Simulation summary

formula & symmetry & case & functional & remark & result \\
\hline
hexagonal Mg$_4$IrPtAl$_2$ & P-6m2 & (11-20) surface plane, thickness t = 6.5 Å & PBEsol & doubtful & average DOS within approximately ±0.2 eV of the Fermi level 0.528 states/eV per atom \\
WCo3 & - & (100) film, about 8 Å thick ({0001} on the underlying hexagonal axes) & LDA & - & work function 5.1 eV \\